Simulation summary

Crystal & Symmetry & System & Theory & Broken-bond density [per nm²] & Elastic stiffness C′_33 (x′_3 along the plane normal) [GPa] \\
\hline
Ti$_2$N & P4$_2$/mnm & cleavage on the (001) plane, anti-rutile-type structure, cut between atomic planes 1.51 Å apart, with Ti and N outermost on both sides & r2SCAN meta-GGA & 16.4 & 464 \\